{"formula": "LuH2", "sg": "Fm-3m", "case": "on the lattice of LaH2", "xc": "r2SCAN", "elastic constant C44 [GPa]": 20.49, "Drude plasma energy (mean over directions) [eV]": 4.285, "resistivity times mean free path, ρλ (mean over directions) [10⁻¹⁶ Ω m²]": 17.90, "Poisson's ratio (Hill average)": -0.070, "longitudinal speed of sound in a polycrystal [km/s]": 2.646, "transverse speed of sound in a polycrystal [km/s]": 1.932}
{"formula": "InBAs2", "sg": "P-4m2", "xc": "PET-OMAD-S (machine-learned potential)", "elastic constant C44 [GPa]": 54.94, "Poisson's ratio (Hill average)": 0.295, "Vickers hardness (empirical estimate) [GPa]": 5.511, "longitudinal speed of sound in a polycrystal [km/s]": 4.699, "transverse speed of sound in a polycrystal [km/s]": 2.534, "elastic Debye temperature [K]": 309.6}